{"compound": "Li4AgInSn2", "space_group": "R-3m", "system": "-0.75% uniaxial strain along [11-20]", "method": "PET-OMat-S (machine-learned potential)", "ΔE vs. the undeformed cell [meV/atom]": 0.072, "uniaxial stress (tension positive) [GPa]": -0.136}
{"compound": "ScCu₄In₃O₈", "space_group": "C2/m, No. 12", "system": "-1.6% biaxial strain in the (001) plane", "method": "MACE-MPA-0 (machine-learned potential)", "ΔE vs. the undeformed cell [meV/atom]": 4.447, "average in-plane stress (tensile positive) [GPa]": -3.170}
{"compound": "Ge3Si3N8", "space_group": "C2", "system": "+2.4% biaxial strain in the (010) plane, other dimensions held", "method": "PET-OMat-S (machine-learned potential)", "ΔE vs. the undeformed cell [meV/atom]": 17.81, "average in-plane stress (tensile positive) [GPa]": 10.63}
{"compound": "ordered Sn₀.₂₅Si₀.₇₅C", "space_group": "P3m1, No. 156", "system": "+3% biaxial strain in the (0001) plane", "method": "vdW-DF-cx", "ΔE vs. the undeformed cell [meV/atom]": 30.64, "average in-plane stress (tensile positive) [GPa]": 12.79}
{"compound": "ordered Cd₀.₅Zn₀.₅S", "space_group": "R3m, No. 160", "system": "-1.6% uniaxial strain along [0001]", "method": "PET-OMat-S (machine-learned potential)", "ΔE vs. the undeformed cell [meV/atom]": 1.725, "uniaxial stress (tension positive) [GPa]": -1.467}
{"compound": "ordered Ge₀.₂Si₀.₈", "space_group": "R3m, No. 160", "system": "+2% biaxial strain in the (10-10) plane", "method": "Tersoff (force field)", "ΔE vs. the undeformed cell [meV/atom]": 9.302, "average in-plane stress (tensile positive) [GPa]": 3.551}
{"compound": "InSbTe3", "system": "sheet, +1% uniaxial strain along a shortest lattice vector", "method": "PET-MAD-S 1.6 (machine-learned potential)", "ΔE vs. the undeformed cell [meV/atom]": -0.448, "in-plane uniaxial stress (+ tensile, − compressive) [N/m]": -0.158}
{"compound": "Mo2Ti2Si3Ge", "space_group": "Pm", "system": "-1% biaxial strain in the (001) plane", "method": "PET-OMAD-S (machine-learned potential)", "ΔE vs. the undeformed cell [meV/atom]": 0.890, "average in-plane stress (tensile positive) [GPa]": -0.988}
{"compound": "Sc₅In₂N₇", "space_group": "Immm, No. 71", "system": "-2.4% uniaxial strain along [100]", "method": "PET-OMAD-S (machine-learned potential)", "ΔE vs. the undeformed cell [meV/atom]": 7.674, "uniaxial stress (tension positive) [GPa]": -9.110}
{"compound": "ordered Ga₁.₅Al₀.₅O₃", "space_group": "R3, No. 146", "system": "+4.5% biaxial strain in the (0001) plane, other dimensions held", "method": "GFN1-xTB (tight binding)", "ΔE vs. the undeformed cell [meV/atom]": 41.96, "average in-plane stress (tensile positive) [GPa]": 13.00}
{"compound": "ordered Mg₀.₂Zn₀.₈O", "space_group": "Cm, No. 8", "system": "-3.6% biaxial strain in the (100) plane, other dimensions held", "method": "MACE-MPA-0 (machine-learned potential)", "ΔE vs. the undeformed cell [meV/atom]": 31.76, "average in-plane stress (tensile positive) [GPa]": -12.18}
{"compound": "ordered W₀.₅Mo₀.₅Se₂", "space_group": "P6̄m2, No. 187", "system": "+2.4% biaxial strain in the (0001) plane, other dimensions held", "method": "PBE+D3(BJ)", "ΔE vs. the undeformed cell [meV/atom]": 15.32, "average in-plane stress (tensile positive) [GPa]": 5.040}
{"compound": "GeScInSe4", "space_group": "I-4m2", "system": "-3% uniaxial strain along [001], other dimensions held", "method": "MACE-MPA-0 (machine-learned potential)", "ΔE vs. the undeformed cell [meV/atom]": 7.653, "uniaxial stress (tension positive) [GPa]": -3.538}
{"compound": "FeCo₂Ni", "space_group": "P4/mmm, No. 123", "system": "-1% uniaxial strain along [100]", "method": "MEAM (force field)", "ΔE vs. the undeformed cell [meV/atom]": 0.620, "uniaxial stress (tension positive) [GPa]": -1.760}
{"compound": "CdAl2HfO6", "space_group": "P-3m1", "system": "+3% biaxial strain in the (0001) plane, other dimensions held", "method": "DFT (PBE)", "ΔE vs. the undeformed cell [meV/atom]": 19.74, "average in-plane stress (tensile positive) [GPa]": 8.834}
{"compound": "HfZr2TiO8", "space_group": "Pm", "system": "+2.4% shear strain between [010] and [100]", "method": "PET-OMAD-S (machine-learned potential)", "ΔE vs. the undeformed cell [meV/atom]": 0.982, "stress in shear [GPa]": 1.537}
{"compound": "ScInAl₂N₄", "space_group": "Pm, No. 6", "system": "+1.2% uniaxial strain along [010]", "method": "PET-OMat-S (machine-learned potential)", "ΔE vs. the undeformed cell [meV/atom]": 1.198, "uniaxial stress (tension positive) [GPa]": 2.445}
{"compound": "CdPbSSe", "space_group": "R3m", "system": "+1.6% biaxial strain in the (0001) plane", "method": "DFT (PBEsol)", "ΔE vs. the undeformed cell [meV/atom]": 3.207, "average in-plane stress (tensile positive) [GPa]": 1.407}
{"compound": "zinc-blende GaSb", "system": "+2% biaxial strain in the (001) plane, other dimensions held", "method": "r2SCAN meta-GGA", "ΔE vs. the undeformed cell [meV/atom]": 7.804, "average in-plane stress (tensile positive) [GPa]": 2.285}
{"compound": "KNaNb2O6", "space_group": "R3m", "system": "+2.4% shear strain between [0001] and [1-100]", "method": "MACE-MPA-0 (machine-learned potential)", "ΔE vs. the undeformed cell [meV/atom]": 0.107, "stress in shear [GPa]": 0.220}
{"compound": "ordered Ge₀.₃Si₀.₇", "space_group": "R3m, No. 160", "system": "+1% biaxial strain in the (0001) plane", "method": "Tersoff (force field)", "ΔE vs. the undeformed cell [meV/atom]": 2.656, "average in-plane stress (tensile positive) [GPa]": 2.010}
{"compound": "GaBNAs", "space_group": "P6̄m2, No. 187", "system": "+1% uniaxial strain along [11-20]", "method": "PBE+D3(BJ)", "ΔE vs. the undeformed cell [meV/atom]": 1.614, "uniaxial stress (tension positive) [GPa]": 3.255}
{"compound": "WS₃", "space_group": "Pm3̄m, No. 221", "system": "-1.2% biaxial strain in the (111) plane", "method": "r2SCAN meta-GGA", "remark": "doubtful", "ΔE vs. the undeformed cell [meV/atom]": 2.962}
{"compound": "MgSiO₃", "space_group": "Cm, No. 8", "system": "-0.75% biaxial strain in the (100) plane", "method": "SevenNet-0 (machine-learned potential)", "remark": "doubtful: it relaxed to a cell whose proportions differ from the given one's by over 8%", "ΔE vs. the undeformed cell [meV/atom]": 0.813, "average in-plane stress (tensile positive) [GPa]": -1.653}